Q: What does a collision-limit estimate on ωB97M(2)//PBE0-D3(BJ) give for the gas-phase reaction PbH4 → PbH3 + H (remark: not checked against measurements)?
A: The log10 k_∞ (s⁻¹), upper bound, 200 °C is -14.0, the log10 k_∞ (s⁻¹), upper bound, 300 °C is -8.5 and the log10 k_∞ (s⁻¹), upper bound, 400 °C is -4.7.

Task: estimate the HSE06 (relaxed in HSE06) result for fluorine interstitial (F_i) in a-In-Ga-Zn-O with In:Ga:Zn = 1:3:6 (site where it relaxes to a fluoride ion in the -1 charge state, F coordinated to Ga (1.99 Å) and Zn (2.00 Å), Fermi level at the CBM, relative to ½F2) (remark: a learned potential made the glass; not checked against measurements; one site in one model).
Answer: defect formation energy, q = -1 -3.32 eV

Task: estimate the RPBE//rev-vdW-DF2 result for the reaction Ti(CH3CH(CH3)O)3N* → Ti(CH3CH(CH3)O)3* + N* on N/Ti-terminated TiN(100) (remark: this method puts whole depositions too far uphill).
Answer: ΔE_r (each adsorbed species calculated separately) 1.92 eV

Q: What does transition-state theory on optB88-vdW//r²SCAN+rVV10 give for the reaction C2H5S2* + H* → ethanedithiol at a full inhibitor layer of 1,2-ethanedithiol (bound by ethanedithiol + NH2* → C2H5S2* + NH3; 3.4 per nm²) on a-Si3N4 surface bearing 4.3 NH2 groups and 4.3 NH groups per nm² (1.16 nm² supercell) (remark: r2SCAN+rVV10 missed its lab check on layers' densities and losses; a lower path may exist; its edge-sharing tetrahedra may be unusually reactive; one patch of a glass that a learned potential made; the products lie above the transition state; the reference surface relaxed to a lower form; the slab has a lower form; with estimated vibrations)?
A: The log10 k_fwd (k_fwd in s⁻¹) at 250 °C is -8.6.

Q: What does r²SCAN-D4//ωB97X-D3(BJ) give for the gas-phase dissociation ZrMeF3 → ZrMeF2 + F (remark: not checked against measurements)?
A: The BDE(0 K) is 6.84 eV.

Q: What does r²SCAN with HSE06 band edges give for Si on Zn's site in zinc-blende ZnSe (space group F-43m) (remark: a charge may not be stable)?
A: The ZPL position for hole capture by a center of charge +1 is 1.68 eV, the reorganisation energy λ for hole capture by a centre of charge +1 is 0.66 eV, the average phonon energy for hole capture in charge state +1 is 22 meV, the lower-bound estimate of the Huang–Rhys parameter S for hole trapping in charge state +1 is 29.8, the classical nonradiative hole-trapping barrier (defect charge +1 before capture) is 0.40 eV and the full width at half maximum of the emission band at 300 K for hole capture at charge +1 is 0.45 eV.

Q: What does r²SCAN+rVV10 give for the reaction Al(CH3)3(g) + H* → Al(CH3)2* + CH4(g) (exchange with a surface group; the molecule's C atom bonds to the surface group's H atom, and the rest of the molecule stays on the surface) at a surface N adatom on H-covered GaN(0001)-2×2 with N adatoms (1.05 nm² cell) (remark: not checked against measurements)?
A: The adsorption energy before reaction (negative if bound) is -1.04 eV, the reaction energy from separated reactants to separated products is -1.28 eV, the E_rxn with the gaseous product still adsorbed, relative to the separated reactants is -1.55 eV and the desorption energy of the gaseous product is 0.27 eV.

Q: What does ωB97M-V//ωB97X-D3(BJ) give for the RuHCl2⁺ + Cl + 2e⁻ channel in electron ionization of gaseous RuHCl3 (remark: not checked against measurements; a ground state's spin is unsure)?
A: The thermodynamic threshold energy at 0 K is 12.14 eV.

Task: estimate the LAK on r²SCAN geometries result for the O atom (of those within 4 Å) whose 1s level changes most at interstitial H (charge -1) in non-crystalline In–Ga–Zn oxide with [In]:[Ga]:[Zn] = 2:1:1 (remark: such values missed their lab check; a learned potential made the glass; some sites include a lasting rearrangement of the glass; most sites probably have a lower form).
Answer: mean absolute ¹⁷O NQCC (C_Q) of 27 oxygen sites 3.46 MHz, unsigned ¹⁷O QCC (C_Q), min. over 27 sites 1.31 MHz, largest absolute ¹⁷O quadrupole coupling constant C_Q among 27 sites 5.21 MHz, standard deviation (1σ) of the magnitude of the ¹⁷O quadrupolar coupling constant C_Q over 27 sites 1.19 MHz, size of the quadrupole coupling C_Q of ¹⁷O (mean over the 3 sites where it's bonded to 2 In, 1 Ga and 1 Zn) 2.01 MHz and mean absolute ¹⁷O NQCC (C_Q) for the 5 sites with a first coordination shell of 2 In and 1 Zn 4.15 MHz

Q: What does CCSD(T)//ωB97X-D3(BJ) give for the gas-phase reaction HfCl4 + cyclo[OSiH2OSiH2] → Hf(OSiH2OSiH2Cl)Cl3 (second reactant: a molecular model of a siloxane ring of two Si; surface modeled: silica) (remark: not checked against measurements; its basis overbinds saddles with such heavy atoms, so the barrier is probably too low)?
A: The enthalpy of activation at 298 K (singlet pathway, from separated reactants) is -47.6 kJ mol⁻¹.

Q: What does ωB97M-V//ωB97X-D3(BJ) give for the appearance of F⁺ from gaseous GaF2I under electron impact (co-products: GaFI + 2 e⁻) (remark: not checked against measurements)?
A: The thermodynamic threshold energy at 0 K is 22.47 eV.

Task: estimate the PBE0-D3(BJ)//ωB97X-D3(BJ) result for gaseous Hmmp (name: 1-methoxy-2-methyl-2-propanol).
Answer: VIE 9.61 eV and AIE 8.55 eV

Q: What does r²SCAN+rVV10 give for one Xe atom in amorphous SiOCN containing 11 atomic percent hydrogen (modeled as Si40O40N18C10H14) (diffusion-path bottleneck for a single cell, surrounding ring of 7 Si, 2 N and 5 O, nearest atom of the undisturbed glass 1.79 Å from the centre, closest gas–glass pair Xe–O at 2.66 Å, evaluated at the transition state) (remark: the glass is a bond-switching model)?
A: The highest harmonic eigenfrequency of the guest with the glass immobilised is 190 1/cm and the harmonic wavenumber ν̃ of the 2nd highest guest mode in a rigid glass matrix is 130 1/cm.

Task: estimate the PW6B95-D3(BJ)//ωB97X-D3(BJ) result for the gas-phase ligand exchange SnCl4 + BH3 → SnHCl3 + BH2Cl (remark: not checked against measurements).
Answer: enthalpy of activation at 298 K (singlet pathway, from separated reactants) -8.4 kJ mol⁻¹

Q: What does ωB97M-V//ωB97X-D3(BJ) give for the gas-phase dissociative electron attachment e⁻ + SiMe2(NiPr2) → SiMe2 + NiPr2⁻ (remark: not checked against measurements)?
A: The thermodynamic threshold energy at 0 K is 1.93 eV.

Q: What does r²SCAN + Landauer transport give for θ-CuAl2 symmetric tilt grain boundary (101)[010] with substitutional Ti on Al sites (GB solute coverage = 1.08 atoms nm⁻²) (remark: this method missed its lab check on pure metals' clean boundaries; a lower structure of the clean boundary exists; may not be converged)?
A: The change in specific resistance relative to the clean grain boundary is 0.139 fΩ m², the specific resistance is 0.808 fΩ m², the mean reflection coefficient for electrons is 44.1 % and the Landauer G/A is 0.5459 ×10¹⁵ S/m².

Q: What does ωB97M(2)//PBE0-D3(BJ) give for the gas-phase reaction SiH3N(CH3)2 → HN(CH3)2 + SiH2 (remark: not checked against measurements)?
A: The Δ_rH(298 K) is 274.4 kJ mol⁻¹.

Q: What does rev-vdW-DF2 give for Al(CH3CH(CH2)CH3)Cl* on Al/Sc-terminated Al3Sc(111)?
A: The net QTAIM charge on the adsorbate is -0.41 e, the work-function difference between the surface with and without the adsorbate, one adsorbate per 1.16 nm² is -0.15 eV and the highest harmonic vibrational frequency of the adsorbate is 3004 1/cm.

Q: What does rev-vdW-DF2 give for the band of the Si-H stretch of SiH2 bonded to Cl and Ge (2 modes per cell) at the reacting site after the step SiH2Cl2(g) → SiH2Cl* + Cl* (at neighbouring atoms of two dimers in one row (bare Ge and bare Ge)) on Si (001) (2×1 phase, H-capped elsewhere) (cell area 2.4 nm²) (remark: the product may have lower forms)?
A: The intensity-weighted band center in the harmonic approximation is 2123 1/cm.

Task: estimate the r²SCAN+rVV10 + transition-state theory with a kT/h prefactor result for Ge DB with Ge_2O backbonding near the Al2O3/Ge(001) interface (0.9 Å into the Ge from interface 1, the upper (001) face of Ge against Al2O3, total charge 0, reaction: Ge• + H2 → Ge-H + H) (remark: one path at one site in one model; the released atom ends up bonded, not free; not checked against measurements).
Answer: log10(k_forward [s⁻¹]), ZPE included, at 125 °C 5.7 and log10(k_forward [s⁻¹]), ZPE included, at 400 °C 8.9

Task: estimate the r2SCAN result for an O atom (bonded to 1 In and 3 Zn; 2.87 Å from the defect) at an O vacancy (charge 0; the missing O was bonded to 1 In and 3 Zn; nearest metals In at 1.7 Å, Zn at 1.7 Å, Zn at 1.7 Å, Zn at 2.6 Å and Zn at 3.3 Å) in amorphous indium-zinc oxide (1:1 In:Zn) (remark: such values missed their lab check; a learned potential made the glass).
Answer: C_Q(¹⁷O) 2.46 MHz and electric field gradient asymmetry parameter 0.51

Q: What does LDA on r²SCAN+rVV10 geometries give for a short-circuited metal-ferroelectric-metal capacitor of P4mm BaTiO3(001) with RuO2-terminated SrRuO3(001) as the metal (17 cation layers, BaO-terminated, -1% biaxial strain, cubic perovskite SrRuO3 strained to match the film, abrupt interfaces, single domain) (remark: the same calculation in r2SCAN+rVV10 missed its lab check; sensitive to spin; a band edge is near the Fermi level in r2SCAN+rVV10, so carriers may spill into the film; includes any change in the interface's bonding)?
A: The electron barrier with polarization pointing away from the electrode minus that with it pointing toward the electrode is 0.88 eV.

Q: What does PBE0-D3(BJ)//ωB97X-D3(BJ) give for the gas-phase dissociative ionization e⁻ + tBu → Me2C=CH2⁺ + H + 2 e⁻ (parent molecule: tert-butyl radical) (remark: not checked against measurements)?
A: The thermodynamic threshold energy at 0 K is 10.48 eV.

Q: What does RPBE//r²SCAN+rVV10 give for the ligand transfer F* + Al(C2H5)3 → C2H5* + AlF(C2H5)2, which hands C2H5 to a top Zn atom (originally bonded to 4 F and 1 O) on fluorinated wurtzite ZnO (10-10) surface with an F coverage of 11.9 nm⁻² (1.34 nm² surface cell) (remark: not checked against measurements; the surface is metastable, as it has a lower form)?
A: The reaction energy from the separated reactants to the separated products is -0.32 eV.

Q: What does r²SCAN+rVV10 give for pseudomorphic Mo on bare ZrN(100) (remark: this method missed its lab check on wetting)?
A: The formation energy per atom of monolayer 1 relative to the unstrained bulk metal (negative = wetting) is 2.06 eV, the layer-resolved formation energy per atom, ML 2, relative to unstrained bulk metal is -0.88 eV, the layer-resolved formation energy per atom, ML 3, relative to unstrained bulk metal is 0.42 eV, the surface energy change Δγ at 1 ML, with the film metal referenced to its bulk is 3.16 J/m² and the adsorption energy per atom of the first monolayer, free-atom reference (positive = exothermic) is 3.92 eV.

Task: estimate the HSE06 on r²SCAN geometries result for an O atom (bonded to 4 In; 2.79 Å from the defect) at an O vacancy holding one H (charge -1; as H on metal; the missing O was bonded to 2 In and 2 Ga; nearest metals Ga at 2.0 Å, In at 2.2 Å, In at 2.4 Å, Ga at 2.5 Å and Ga at 3.3 Å) in amorphous In-Ga oxide (In:Ga = 3:1) (remark: such values missed their lab check; a learned potential made the glass; it may ionize in a larger cell; metals trap two of the electrons, and in HSE06 such forms are almost never as stable as charge +1; includes a lasting rearrangement of the glass).
Answer: C_Q(¹⁷O) 0.96 MHz

Task: estimate the PBE0-D3(BJ)//ωB97X-D3(BJ) result for the gas-phase dissociative electron attachment e⁻ + SiEtF → SiF + C2H5⁻ (remark: not checked against measurements).
Answer: thermodynamic threshold energy at 0 K 3.30 eV

Task: estimate the r²SCAN+rVV10 with HSE06 band edges result for an O-for-Se substitution in monoclinic arsenic selenide (Wyckoff position 4e, coordinated by 2 As at 2.41 Å on average) (remark: not converged with the cell's size; a lower state may be missing; a charge may not be stable; the carriers may be the host's own).
Answer: charge-state transition level (0/2-) referenced to the VBM 1.95 eV and charge-state transition level (0/2-) under the CBM 0.04 eV

Task: estimate the PBEsol + Boltzmann transport with a constant mean free path result for Pd2Zn (space group Pnma) (crystal structure from r2SCAN, cell edges b, a, c in order of increasing length) (remark: the same calculation in r2SCAN missed its lab check).
Answer: ordinary Hall coefficient R_0 at 295 K in a weak field parallel to a (negative for electron-like carriers) -4.37 ×10⁻¹⁰ m³/C, normal Hall coefficient at 295 K (low field along b, negative for n-type conduction) -2.04 ×10⁻¹⁰ m³/C, weak-field ordinary Hall constant at 295 K for a c-axis field (positive if hole-like) 1.71 ×10⁻¹⁰ m³/C and ordinary Hall coefficient R_0 in the weak-field limit at 295 K, averaged over directions (negative for electron-like carriers) -1.57 ×10⁻¹⁰ m³/C

Task: estimate the r²SCAN on r²SCAN+rVV10 geometries result for the reaction Si-H + HF → Si-F + H2 of one molecule with one Si-H bond in hydrogenated silicon nitride glass (SiN:H, H atomic fraction 20%) represented by Si44N62H26 (for a single site chosen for its low-energy product, bond length 1.49 Å, the Si under attack bound to 1 H and 3 N and the departing H to 1 Si) (remark: not checked against measurements; the glass is a bond-switching model).
Answer: energy of the pre-reaction complex relative to the gas-phase molecule and the bare glass 0.01 eV

Q: What does r²SCAN + SOC + Boltzmann transport give for L12 TiRh3 (remark: the same calculation in r2SCAN missed its lab check)?
A: The phonon-limited electron mean free path at 295 K, calculated as ρλ divided by the phonon-limited resistivity is 5.82 nm and the current-weighted average mean free path of electrons at 295 K is 7.05 nm.

Q: What does r²SCAN+rVV10//rev-vdW-DF2 give for NiCl* + H* → Ni* + HCl* on NiAl(110) (mixed Al/Ni termination) (remark: the same calculation in rev-vdW-DF2 missed its lab check; only an estimate, as no saddle converged; the top lies below the separated reactants or products)?
A: The activation barrier from reactants adsorbed at infinite separation is 1.75 eV.